Calculated properties

A N dopant on an O site (site 2 of 4) in HfZrTi₂O₈ in Cmm2 (1 in 16) was studied in LDA, where its net spin magnetization integrated over the cell equals 1 μB and its largest on-site spin moment equals 0.382 μB. As substituting for S (site 1 of 2) in Hf3S4Se2 in P-3m1 (25% As) was studied in LDA (remark: doubtful), where its net spin magnetization integrated over the cell equals 0.000 μB and its largest on-site spin moment equals 0.000 μB. Within PBEsol, a Pd dopant on a Co site in VCoSi in F-43m (12.5% Pd) (remark: doubtful) is found to have a net spin magnetization integrated over the cell of 0.256 μB and a largest on-site spin moment of 0.035 μB. Si substituting for As in LiAsF6 in R-3 (1 in 4) was studied in PBEsol, where its net spin magnetization integrated over the cell equals 1 μB and its largest on-site spin moment equals 0.145 μB.